According to HSE, the complex formed by hafnium incorporated on the zirconium sublattice and niobium incorporated on the zirconium sublattice in monoclinic zirconium(IV) oxide in No. 14 (charge -1, spin 1, about C1 symmetry, nucleus: Zr with 7 O at 2.07 to 2.26 Å, 3.43 Å from the atom with the most spin) (remark: hardly checked against measurements for such a metal; the isotropic part is numerically unsure by about 3 MHz; the isotropic part lacks core polarization) has a ⁹¹Zr isotropic hyperfine coupling constant of -3.46 MHz. At the r²SCAN on HSE06 geometries level, La on Hf's site next to Mg on Hf's site in HfZrO4 in Pc (polar orthorhombic phase, Hf and Zr in alternate (001) planes, charge 0, spin 1/2, about C1 symmetry, nucleus: Zr with 7 O at 2.04 to 2.30 Å, 2.1 Å from the atom with the most spin) (remark: a lower, rearranged state exists; the isotropic part is numerically unsure by about 3 MHz; the isotropic part lacks core polarization; in a test radical the isotropic part was over 25% off the all-electron value) shows a ⁹¹Zr isotropic hyperfine coupling constant of 8.65 MHz.